DFT results

CdVI$_{4}$ in C2/m, no. 12 / DFT-HSE06 / computed band gap of the monolayer: 2.79 eV
Ge$_{4}$As$_{2}$Te$_{7}$ in R$\bar{3}$m, no. 166 / DFT-HSE06 / computed band gap of the monolayer: 0.38 eV
Ca2PdSi in R3m / r²SCAN+rVV10 / computed band gap of the monolayer: 0.00 eV
BaSr$_{3}$Pt in I4mm, no. 107 / r²SCAN+rVV10 / computed band gap of the monolayer: 0.00 eV
V2Mo2O11 in R-3m / DFT-HSE06 / computed band gap of the monolayer: 1.88 eV
SI$_{2}$O$_{6}$ in C2/c, no. 15 / DFT-HSE06 / computed band gap of the monolayer: 3.40 eV
FeOBr in Pmmn, no. 59 / DFT-HSE06 / computed band gap of the monolayer: 2.33 eV
YAsO$_{3}$ in R$\bar{3}$, no. 148 / DFT-HSE06 / computed band gap of the monolayer: 5.96 eV
Pb$_{2}$Bi$_{2}$Se$_{5}$ in P$\bar{3}$m1, no. 164 / DFT-HSE06 / computed band gap of the monolayer: 1.17 eV
SrBiBSe$_{4}$ in C2/m, no. 12 / DFT-HSE06 / computed band gap of the monolayer: 2.61 eV
BiCu$_{3}$O$_{2}$(SeO$_{3}$)$_{2}$I in Pmmn, no. 59 / r²SCAN+rVV10 / computed band gap of the monolayer: 0.46 eV / computed single-layer minimum direct E$_{g}$ (same spin channel): 0.63 eV / computed single-layer band gap including spin-orbit interaction: 0.37 eV
La$_{2}$(C$_{3}$H$_{2}$O$_{6}$)$_{3}$·6H$_{2}$O in R32, no. 155 / DFT-HSE06 / computed band gap of the monolayer: 5.89 eV
Pt(SO$_{4}$)$_{2}$ in P2$_{1}$/c, no. 14 / DFT-HSE06 / computed band gap of the monolayer: 0.90 eV
C16H6CoN10 in P21/c / DFT-HSE06 / computed band gap of the monolayer: 3.39 eV
Co2AsTe2 in P63/mmc / r²SCAN+rVV10 / computed band gap of the monolayer: 0.00 eV
C9H6EuN3O7 in P-1 / DFT-HSE06 / computed band gap of the monolayer: 1.62 eV
CuSbS$_{2}$ in Pnma, no. 62 / DFT-HSE06 / computed band gap of the monolayer: 1.79 eV
Na$_{2}$PbCl$_{6}$ in R$\bar{3}$, no. 148 / DFT-HSE06 / computed band gap of the monolayer: 3.32 eV
Ge1 S1 Se3 Zr1 in Cmc2_1, no. 36 / DFT-HSE06 / computed band gap of the monolayer: 1.72 eV
IrSe$_{2}$ in P$\bar{1}$, no. 2 / DFT-HSE06 / computed band gap of the monolayer: 1.71 eV
MnTiS$_{4}$ in P2/m, no. 10 / DFT-HSE06 / computed band gap of the monolayer: 0.65 eV
SrAu$_{2}$Te$_{2}$ in P$\bar{3}$m1, no. 164 / r²SCAN+rVV10 / computed band gap of the monolayer: 0.00 eV
C$_{11}$H$_{10}$Cu$_{2}$I$_{2}$N$_{2}$S in P$\bar{1}$, no. 2 / DFT-HSE06 / computed band gap of the monolayer: 2.77 eV
AlTe in P$\bar{3}$m1, no. 164 / r²SCAN+rVV10 / computed band gap of the monolayer: 2.38 eV / computed minimum direct band gap of the monolayer: 2.78 eV / computed single-layer band gap including spin-orbit interaction: 2.31 eV